Simulation summary

crystal  space group  case  measured  method  remark  result
rock-salt BaS  Fm-3m  -  a = 6.35 Å (rock salt, 298 K), density = 4.25 g/cm³ (cubic, 298 K)  DFT (LDA)  -  lattice parameter along the a axis 6.306 Å; crystallographic density D$_x$ 4.486 g/cc; nearest-neighbor distance averaged over all atoms 3.153 Å; minimum distance between any two atoms 3.153 Å
BaSrSi$_4$  P2/m  Rb on the Ba site (RbBa), 1 in 4  -  DFT-PBEsol  -  density of states within about 0.4 eV of the Fermi energy 0.292 states/eV per atom
BaAl4  I4/mmm  (100) surface, 18.1 Å film  -  DFT-PBE  doubtful  density of states within about 0.2 eV of the Fermi energy 0.310 states/eV per atom
V3Sb2  R-3m  -  -  DFT (r2SCAN)  -  mean atomic volume 17.8 Å^3/atom
InAl$_3$O$_6$  R3  Ge on the Al site (GeAl) (site 1 of 3), 1 in 12  -  r2SCAN+rVV10+SOC  doubtful: it includes the strain energy of another functional's geometry  substitution energy E$_{sub}$ 6.61 eV
delafossite LaCuO2  R-3m  (11-20) surface, 5.7 Å film  -  PBE+U+D3(BJ)  -  E$_{vac}$ − E$_{VBM}$ 3.37 eV
YIr2Si2  I4/mmm  (100) surface, 8.0 Å film  -  DFT (LDA)  -  surface energy γ 2.45 J m-2
InGa$_2$Al$_2$As$_5$  Imm2  Fe on the Ga site (FeGa) (site 2 of 2), 1 in 6  -  DFT-PBE  doubtful: the moment doesn't fit the electron count, so bands are partly filled on this k-mesh  theoretical HOMO-LUMO gap 0.000 eV